Calculated properties

a non-defective Al-O bond near the Al₂O₃-on-GaAs(001) interface (As-terminated) (2.7 Å into the amorphous Al2O3 from interface 1, the upper As-terminated (001) face of GaAs against Al2O3, total charge 0, reaction: Al-O + H2 → Al-H + H-O) was studied in r²SCAN (remark: one path at one site in one model; the bonds that change differ from those named; not checked against measurements), where its activation energy of the forward reaction equals 1.07 eV, its reverse reaction barrier equals 0.80 eV and its energy difference between final and initial states, E_f − Ei equals 0.27 eV. Within r2SCAN+rVV10, a Si dangling bond back-bonded to three C atoms near the interface of SiO₂ on the polar faces of 4H-SiC (model 3) (0.6 Å into the 4H-SiC from interface 1, the Si face, (0001), of 4H-SiC against SiO2, total charge 0, reaction: Si• + NH3 → Si-NH2 + H) (remark: one path at one site in one model; the bonds that change differ from those named; the released atom ends up bonded, not free; not checked against measurements) is found to have an activation energy of the forward reaction of 0.65 eV, a reverse reaction barrier of 1.66 eV and an energy difference between final and initial states, E_f − Ei of -1.01 eV. Within r²SCAN, regular Si–O bond, near-interface, SiO₂ on Ge(001) (1.8 Å into the amorphous SiO2 from interface 1, total charge 0, reaction: Si-O + H2 → Si-H + H-O) (remark: one path at one site in one model; may include a change elsewhere in the stack; not checked against measurements) is found to have an activation energy of the forward reaction of 2.42 eV, a reverse reaction barrier of 1.21 eV and an energy difference between final and initial states, E_f − Ei of 1.22 eV. Within r2SCAN+rVV10, a Si dangling bond (backed by three Si) near the interface of SiO2 on Si(001) (model 3) (0.8 Å into the Si from interface 2, total charge 0, reaction: Si• + HCl → Si-Cl + H) (remark: one path at one site in one model; the start was held apart, and is no minimum; the released atom ends up bonded, not free; may include a change elsewhere in the stack; not checked against measurements) is found to have an activation energy of the forward reaction of 0.51 eV and an energy difference between final and initial states, E_f − Ei of -0.57 eV. an O vacancy near the HfO₂/SiO₂/Si₀.₇₅Ge₀.₂₅(001) interface (Si₀.₇₅Ge₀.₂₅ strained to Si) (2.6 Å into the amorphous SiO2 from interface 1, the upper (001) face of Si0.75Ge0.25 against SiO2, total charge 0, reaction: among the atoms of Si-Si + HF, a step that breaks F-H and forms Hf-O, O-Hf, Si-H and Si-F) was studied in r²SCAN (remark: one path at one site in one model; a more direct path may be much lower; the reactants have a lower arrangement; not checked against measurements), where its activation energy of the forward reaction equals 0.70 eV. an O vacancy near the SiO₂/strained-Si₀.₅Ge₀.₅(001) interface, strain set by Si (2.0 Å into the amorphous SiO2 from interface 1, total charge 0, reaction: Si-Si + H2 → Si-H + H-Si) was studied in HSE06 (remark: one path at one site in one model; may include a change elsewhere in the stack; not checked against measurements), where its activation energy of the forward reaction equals 1.84 eV, its reverse reaction barrier equals 2.46 eV and its energy difference between final and initial states, E_f − Ei equals -0.62 eV. Within r²SCAN, the •Si≡Si3 defect near the HfO₂/Si(001) interface (0.7 Å into the Si from interface 2, the lower (001) face of Si against HfO2, total charge 0, reaction: Si-Cl + H2O → Si-OH + HCl) (remark: one path at one site in one model; an end point may not be fully relaxed; the climb out of an intermediate well exceeds this barrier; more than one step, with one saddle converged; not checked against measurements) is found to have an activation energy of the forward reaction of 0.90 eV. a Ga dangling bond (backed by three N) near the interface of SiO2 on the polar faces of GaN (0.7 Å into the GaN from interface 1, the Ga face, (0001), of GaN against SiO2, total charge 0, reaction: among the atoms of Ga• + H2S, a step that breaks Ga-O, Ga-O and S-H and forms Ga-H and Ga-S) was studied in HSE06 (remark: one path at one site in one model; a more direct path may be much lower; the top is that of the reactants' approach, before the bond breaks; more than one step, with one saddle converged; not checked against measurements), where its activation energy of the forward reaction equals 0.53 eV and its reverse reaction barrier equals 1.67 eV.